Computed values

[PBE+rVV10L] 2H-TaS2, at 3 GPa: electronic density of states near the Fermi level (within about 0.2 eV) = 0.749 states/eV per atom
[PBE] TiSiC2 (P3m1): polycrystalline shear modulus in the Voigt-Reuss-Hill approximation = 79.84 GPa, modulus of elasticity (Hill average) = 208.0 GPa, elastic constant C11 = 332.9 GPa, elastic constant C12 = 117.1 GPa, elastic constant C13 = 123.9 GPa
[PBEsol] MgCdGa4O8 (F-43m): VRH Poisson's ratio = 0.335, speed of sound (longitudinal, polycrystalline) = 6.660 km s⁻¹, transverse sound velocity v_t of the polycrystalline aggregate = 3.320 km s⁻¹, Debye temperature derived from elastic moduli = 498.6 K
[LDA] SiSn (P3m1, no. 156), -1.5% isotropic strain within the (0001) plane: hole effective mass m_h* harmonically averaged over directions = 0.155 mₑ, energy relative to the unstrained structure = 5.968 meV atom⁻¹, half-trace of the in-plane stress tensor (compression negative) = -2.533 GPa
[PBEsol] Ga3B3N5As (Cm, no. 8), using the Al3B3N5As cell parameters: average electron effective mass = 0.69 mₑ
[HSE06] Sr2GaMnO5F (Pmmm), +3% shear strain between [100] and [001] (remark: not the ground state): net magnetization = 0.30 μ_B/atom
[LDA (VWN)] HfGeO4 (Cmmm): calculated E_g = 1.53 eV
[PBE+D3(BJ)] Mo4S3Se5 (P3m1, no. 156), ordering with P3m1 symmetry, 30% of pairs unlike: density ρ = 6.458 g/cm³, nearest-neighbor distance averaged over all atoms = 2.465 Å, a-axis length = 3.228 Å, lattice parameter c = 24.93 Å
[PBE+U] CaZrV2O8 (I-4m2, no. 119): net magnetization = 0.00 μ_B/atom
[PBE] V2GaN MAX phase, +1% axial strain in the [0001] direction: mean atomic volume = 11.8 A^3/atom
[TPSS] KCoNiIn9 (P-6m2, no. 187), -2.4% isotropic strain within the (10-10) plane (remark: doubtful: the k-mesh, or the interpolation on it, may be too coarse): electronic density of states near the Fermi level (within about 0.4 eV) = 0.322 states/eV per atom
[MACE-MPA-0 (machine-learned potential)] CoAl7 (Pmmm, no. 47): polycrystalline shear modulus in the Voigt-Reuss-Hill approximation = 30.11 GPa, modulus of elasticity (Hill average) = 81.84 GPa